Computed values

formula, symmetry, case, method, remark, result
Mo₂O₄(P₂O₇), Pnma, "W(Mo) defect, site 4c at -0.0 0.25 0.22", r²SCAN with HSE06 band edges, -, (+/0) donor level above the valence band 1.14 eV; donor ionization energy (+/0) 3.08 eV
Sr2GeSe4, Ama2, Se on Ge's site, r²SCAN+rVV10 with HSE06 band edges, -, (2+/+) double donor level above the valence band 0.83 eV; (2+/+) double donor level below the conduction band 1.87 eV; (+/0) donor level above the valence band 0.91 eV; donor ionization energy (+/0) 1.80 eV; acceptor ionization energy (0/-) 1.82 eV; (0/-) acceptor level below the conduction band 0.88 eV
Sc2NiAl8, P4/mmm, "(113) surface, ending in 2 Al over ScAl", r²SCAN, -, surface energy per unit area 1.4 J m-2
(001)-oriented Y₆RuI₁₀ surface, P1̄, "terminated by I over I and I, from the bulk band edges", HSE, -, electron affinity (EA) 3.6 eV
zinc-blende SiGe, F4̄3m, "(V(Ge) + V(Si)) complex, an ordered alloy", HSE, v_Ge–v_Si(0) can rearrange into a lower defect; v_Ge–v_Si can rearrange into a lower defect; v_Ge(0) can rearrange into a lower defect, binding energy Eb for (V(Ge)–V(Si))⁰ formed from V(Ge)⁰ + V(Si)⁰ (> 0 is attractive) 1.94 eV
Sr₂CaMoO₆, Pmmn, -, r²SCAN, -, E_f -2.9 eV per atom
(100)-oriented SnP₂N₄ surface, Cmm2, "terminated by a half-occupied layer of Sn₄N₄ over 4 P, from the bulk band edges", r²SCAN, -, electron affinity (EA) 2.4 eV
Mg3HgTe4, P-43m, "Li on Hg's site, in the growth that favours it most", r²SCAN+rVV10 with HSE06 band edges, further charges may be stable, E_form at the VBM (q = +1) 1.35 eV; E_form at the VBM (q = 0) 1.05 eV; E_form at the VBM (q = -1) 1.40 eV
B-Ta₂O₅, -, Tiᵢ defect, r²SCAN with HSE06 band edges, -, (4+/3+) transition level above the valence band 3.43 eV; (4+/3+) transition level below the conduction band 1.26 eV; (3+/2+) triple donor level above the valence band 3.76 eV; (3+/2+) triple donor level below the conduction band 0.94 eV; (2+/+) double donor level above the valence band 3.98 eV; (2+/+) double donor level below the conduction band 0.71 eV
Cu₂InAlSe₄, I4̄, "Sn(In) defect, in the growth that favours it most", r²SCAN with HSE06 band edges, -, E_form at the VBM (q = +1) -0.30 eV; E_form at the VBM (q = 0) 0.78 eV; E_form at the VBM (q = -1) 2.24 eV
half-Heusler ScPdSb, -, "V(Sc) defect, in the growth that favours it most", r²SCAN with HSE06 band edges, further charges may be stable, E_form at the VBM (q = -2) 1.18 eV; E_form at the VBM (q = -3) 1.19 eV
C15 YIr2, Fd-3m, "neutral Y vacancy, Y-rich", r²SCAN, -, E_form 3.5 eV
Ti₄GeSi₇, P1̄, dilute Ta impurity, r²SCAN, it replaces Ti, ΔH_soln (at solute saturation) 0.52 eV; volume difference relative to the pure host 1.5 Å³ per solute atom
MgHfO3, R3c, "(11-20) surface, ending in half a plane of O over O, half a plane of O and Mg2Hf2", r²SCAN, -, surface energy per unit area 1.9 J m-2
Li3Ga(BO3)2, P-1, "(011) surface, ending in Li over LiO2", r²SCAN, -, computed surface electronic gap 4.97 eV
Ag₂Ga₂Se₃S, C2, "V(Ag) defect, in the growth that favours it most", r²SCAN with HSE06 band edges, -, E_form at the VBM (q = 0) 0.82 eV; E_form at the VBM (q = -1) 0.88 eV